First-principles data

| Formula | Symmetry | System | Theory | Strain perpendicular to the (0001) plane [%] |
|---|---|---|---|---|
| Bi4 Ge1 Te7 | P3̄m1, No. 164 | (0001)-plane biaxial strain: -1% | r²SCAN+rVV10 | 1.099 |
| C1 Ge3 | R3̄m, No. 166 | (0001)-plane biaxial strain: +1.6% | r2SCAN | -0.500 |
| Se1 Te2 | R3m, No. 160 | (0001)-plane biaxial strain: -2% | r²SCAN+D3(BJ) | 1.563 |
| NiAs-type magnesium telluride | P6₃/mmc, No. 194 | (0001)-plane biaxial strain: +1% | r2SCAN | -0.516 |
| C40 chromium disilicide | P6₂22, No. 180 | (0001)-plane biaxial strain: -2% | HSE06 | 1.073 |
| Ga2 P1 Sb1 | R3m, No. 160 | (0001)-plane biaxial strain: -2.4% | r2SCAN | 1.096 |
| Pb3SnSe4 | R-3m | -2% biaxial strain in the (0001) plane | r2SCAN | 2.038 |
| scandium triiodide (ScI₃) | R3̄, No. 148 | (0001)-plane biaxial strain: +3% | r²SCAN+D3(BJ) | -1.014 |
| Sc2AlN3 | P-3m1 | +0.8% biaxial strain in the (0001) plane | r2SCAN | -0.295 |
| NaLuS2 | R-3m | +1.5% biaxial strain in the (0001) plane | r2SCAN | -0.948 |
| Al1 B4 N5 | R3m, No. 160 | (0001)-plane biaxial strain: -0.5% | r2SCAN | 0.103 |
| β-As2Te3 | R-3m | -0.8% biaxial strain in the (0001) plane | r²SCAN+D3(BJ) | 0.940 |
| InGa2BAs4 | R3m | -0.8% biaxial strain in the (0001) plane | r2SCAN | 0.348 |
| Hg5 Mg1 Se4 Te2 | P3m1, No. 156 | (0001)-plane biaxial strain: +2% | r2SCAN | -1.644 |
| Ge12 Si3 Sn1 | P3m1, No. 156 | (0001)-plane biaxial strain: +1.5% | r2SCAN | -0.437 |
| Al2 Ga1 N3 | P3m1, No. 156 | (0001)-plane biaxial strain: -1% | r2SCAN | 0.382 |
| Ga1 In2 N3 | P3̄m1, No. 164 | (0001)-plane biaxial strain: +1% | PBEsol | -0.496 |
| Cd4 S6 Se1 Zn3 | R3m, No. 160 | (0001)-plane biaxial strain: +1% | HSE06 | -0.718 |
| HfPtS4 | P-3m1 | -1% biaxial strain in the (0001) plane | HSE06+D3 | 0.759 |
| Al6 As2 P1 Sb3 | P3m1, No. 156 | (0001)-plane biaxial strain: +1.5% | r2SCAN | -0.627 |
| Cd3 Se2 Te1 | P3m1, No. 156 | (0001)-plane biaxial strain: +1.5% | HSE06 | -1.217 |
| F6 Li1 Sr1 Zn1 | P312, No. 149 | (0001)-plane biaxial strain: +0.75% | r2SCAN | -0.784 |
| C1 N2 O2 Y2 | P3̄m1, No. 164 | (0001)-plane biaxial strain: +1.5% | r2SCAN | -1.059 |
| Mn2 Ni1 Pt9 | P3̄m1, No. 164 | (0001)-plane biaxial strain: +1.6% | PBEsol | -1.253 |
| Mg1 O2 Zn1 | R3m, No. 160 | (0001)-plane biaxial strain: -1.5% | PBEsol | 1.135 |
| PbSc2RuO6 | R3 | +1% biaxial strain in the (0001) plane | r2SCAN | -1.102 |
| Pb4 S4 Se1 Sn1 | R3̄m, No. 166 | (0001)-plane biaxial strain: +2% | r2SCAN | -2.078 |
| Al2 In3 P2 Sb3 | R3m, No. 160 | (0001)-plane biaxial strain: +3% | r2SCAN | -1.551 |
| Ag5 Sn1 | P6̄2m, No. 189 | (0001)-plane biaxial strain: -1% | r2SCAN | 0.797 |
| Pt2 S1 Se5 Ta1 | P3m1, No. 156 | (0001)-plane biaxial strain: -0.8% | r²SCAN+D3(BJ) | 1.148 |
| Mg1 O3 Zn2 | P3m1, No. 156 | (0001)-plane biaxial strain: +1% | r2SCAN | -0.799 |
| ilmenite-type zinc tin trioxide | - | (0001)-plane biaxial strain: +1.5% | r2SCAN | -1.285 |